Computed values

The band of the symmetric Si-Cl stretch of Cl bonded to Si (one mode per cell) at the reacting site after the step O-SiMe3* + Si2Cl6 → O-Si(SiCl3)Cl2* + SiMe3Cl (earlier: SiMe3(NMe2) binds at O-H and loses NMe2 as HNMe2; SiCl3 = trichlorosilyl) on SiO2(101) (α-cristobalite, 4.9 single silanols/nm²) (slab model with a cell area of 1.6 nm²) was studied in PBEsol (remark: the product may have lower forms), where its avg. bond length (stretching bonds) equals 2.054 angstrom.